BaTeSe2 in P4mm, +2% biaxial (001) strain at constant perpendicular cell length by PET-OMAD-S (machine-learned potential) => E_strained − E_unstrained 8.962 meV atom⁻¹, average in-plane stress (σ_xx + σ_yy)/2 (tensile > 0) 2.228 GPa